Within r2SCAN+rVV10, the reaction SiH2Cl* + H* → SiH2* + HCl(g) (elimination from an adsorbed fragment; the group's Cl leaves with the other site's H) at two bonded surface atoms (Si-SiH2Cl and C-H) on otherwise H-capped (11-20) surface of the 4H polytype of SiC (1.07 nm² surface cell) (remark: the reference surface relaxed to a lower form) is found to have an outward dipole moment of the cell at the transition state relative to the unreacted surface of -0.11 e Å, a q_Hirshfeld(reacting C) at the TS of -0.28 e, a q_Hirshfeld(reacting H) at the TS of 0.05 e, a q_Hirshfeld(reacting Si) at the TS of 0.25 e, a q_Hirshfeld(reacting Cl) at the TS of -0.14 e and an outward dipole moment change Δμ per cell after the reaction step, relative to the surface before it, excluding any gas-phase product of 0.18 e Å.
a single H atom on a freestanding 1H-WSe2 monolayer with one Se vacancy in the top surface was studied in r2SCAN+rVV10 (remark: barely checked against measurements), where its adsorption energy at the most favorable site (isolated-atom reference, positive if exothermic) equals 2.60 eV and its deepest-site binding energy relative to ½ H2 (negative if favourable) equals -0.28 eV.
Co(tmeda)Cl2* + SiH3* → Co(tmeda)Cl* + SiH3Cl* on CoSi2(111) (Si-terminated) (tmeda: tetramethylethylenediamine) was studied in RPBE//rev-vdW-DF2 (remark: this method puts whole depositions too far uphill), where its reaction energy for separately adsorbed reactants and products equals 0.05 eV.
oxygen interstitial (O_i) in low-density amorphous InGaZnO4, density 4.75 g/cc (at a site where it rests at charge 0 as a peroxide ion, with O bonded to Ga at 1.90 Å, In at 2.28 Å, and O bonded to Zn at 2.15 Å, In at 2.25 Å, In at 2.26 Å) was studied in HSE06 (relaxed in HSE06) (remark: a learned potential made the glass; not checked against measurements, and a related check on crystals missed; the RPA puts such levels lower in energy; one site in one model; includes a lasting rearrangement of the glass), where its trap depth Ec − Et (0/2−) equals 1.35 eV.
Within r²SCAN, the Al-Ti pair (Al on Ru's site and Ti on Ru's site) in Ru (space group P63/mmc) (96-site supercell, 3.77 Å apart, on lattice sites 3.79 Å apart, sharing 4 host neighbours) is found to have a shortest titanium-ruthenium distance of 2.66 angstrom and a distance of the titanium atom from its nominal lattice position of 0.00 angstrom.
Zinc diffusion via vacancies in vanadium nitride (VN) (space group P-6m2) (occupying the V lattice site, associated with a missing V atom) was studied in r²SCAN (remark: a structure wasn't relaxed in its final electronic state), where its Bader charge on Zn at the saddle point equals 1.09 e, its transition-state zinc magnetic moment equals 0.06 μB, its relaxation volume ΔV_rel at the transition state equals 3.5 Å^3, its shortest Zn–N separation in the transition-state geometry equals 2.09 angstrom and its shortest Zn–V separation in the transition-state geometry equals 2.61 angstrom.
Within HSE, interstitial-type O defect near the interface of a monoclinic HfO2(001) layer on non-crystalline SiO2 (2.1 Å into the monoclinic HfO2 from interface 1, bonded to 1 O at charge +2, bonded to 1 Hf + 2 Si at charge -2) (remark: one site in one model; this method missed its lab check) is found to have an isotropic part of the 17O hyperfine tensor at the atom with the largest spin, charge state -1 of -67.3 MHz.
SiHCl3* dissociating into SiHCl2* and Cl* on Ru/Si-terminated RuSi (CsCl type) (110) precovered with 2.1 trimethylenemethane per square nanometre (0.97 nm² cell, tmm: trimethylenemethane) was studied in harmonic transition-state theory on r2SCAN+rVV10//rev-vdW-DF2 (remark: the same calculation in rev-vdW-DF2 missed its lab check on clean surfaces' barriers), where its log10 of the site-normalized backward rate constant in s⁻¹ at unit coverages, 300 °C equals -4.7 and its log10 of the reactive sticking coefficient at 300 °C, neglecting site blocking by the layer equals -5.5.
Within r²SCAN, a magnesium–sodium defect pair (Mg_{Si}–Na_{i}) in α-quartz silica (lowest-energy configuration for each charge state) (remark: not checked against measurements) is found to have a trap level Et − Ev (0/−) of 1.51 eV.
Within HSE06 on r2SCAN geometries, an O atom (bonded to 1 In, 1 Ga and 1 Zn; 2.68 Å from the defect) at interstitial H (charge -1; as a hydroxyl; nearest metals Ga at 2.6 Å, Ga at 2.7 Å, In at 2.7 Å, In at 2.8 Å and In at 3.2 Å) in amorphous indium gallium zinc oxide with an atomic ratio of In:Ga:Zn = 3:1:1 (remark: such values missed their lab check; a learned potential made the glass; metals trap two of the electrons, and in HSE06 such forms are almost never as stable as charge +1) is found to have an oxygen-17 quadrupolar coupling C_Q of 4.77 MHz.
A C atom (bonded to H, 2 C and Zr; one of 5 alike) of intact adsorbed ZrCp(NMe2)3 on fluorinated monoclinic HfO2(-111) surface (18.3 F/nm²) (areal coverage of 0.76 per square nanometer) was studied in PBEsol ΔSCF on r2SCAN+rVV10 geometries (remark: not checked against measurements; the surface is metastable, as it has a lower form; partly dissociated, with a bond stretched by over 18%; a bond of the surface opens), where its C 1s core-level shift (CLS) vs. C bonded to H, 2 C and Zr in gas-phase ZrCp(NMe2)3 equals 1.21 eV.
CF2/SrO-terminated tetragonal SrTiO3(001) (clean) (coverage 0.83 × 10¹⁴ cm⁻², molecular state) was studied in ωB97M-V//r2SCAN+rVV10 (remark: not checked against measurements; partly dissociated, with a bond stretched by over 18%; the real surface's reconstruction is left out; at best metastable, as a reacted form is lower in r2SCAN+rVV10), where its adsorbate binding energy Eb (more negative = stronger binding) equals -2.88 eV.
the gas-phase conversion of GeCl4 to GeCl3NHC(CH3)3 via protonolysis by (CH3)3CNH2 with release of HCl was studied in ωB97M-V//ωB97X-D3(BJ) (remark: this method missed its lab check on activation energies), where its enthalpy of activation at 298 K (singlet pathway, from separated reactants) equals 40.5 kJ mol⁻¹.
A Zn atom (bonded to 5 O; 3.63 Å from the defect) at interstitial H (charge -1; as a hydroxyl; nearest metals Ga at 2.5 Å, Ga at 2.6 Å, Ga at 2.6 Å, In at 2.8 Å and In at 2.8 Å) in amorphous indium gallium zinc oxide with an atomic ratio of In:Ga:Zn = 3:2:1 was studied in r²SCAN (remark: not checked against measurements; a learned potential made the glass; it may ionize in a larger cell; metals trap two of the electrons, and in HSE06 such forms are almost never as stable as charge +1; includes a lasting rearrangement of the glass; without the cell's charged background, about 0.2 eV higher per unit of positive charge; with the core hole its sign may differ), where its Zn 1s binding energy shift in the initial-state approximation, relative to the Zn mean in the pristine film equals -0.22 eV and its Zn 1s binding energy shift without final-state effects, relative to the same atom in the absence of the defect equals 0.12 eV.
Within r2SCAN with semicore states, a Ga atom (bonded to 5 O at 1.85 to 1.98 Å) in amorphous indium gallium zinc oxide with an atomic ratio of In:Ga:Zn = 1:3:2 (quenched structure 8, no defects) (remark: such values missed their lab check; a learned potential made the glass) is found to have a ⁷¹Ga QCC (C_Q) of 6.4 MHz.
the reaction CoO(EtCp)* → CoO* + (EtCp)* on Co(0001) was studied in rev-vdW-DF2 (remark: the saddle has no imaginary mode on a rigid slab; the barrier may be far too high, as the path may not begin at the reactant's lowest pose), where its stretched Co-C bond length in the TS geometry (bond breaking) equals 2.81 angstrom, its net atomic Bader charges summed over the adsorbate in the transition state equals -1.08 e and its change in forward activation energy on including zero-point energy equals -0.13 eV.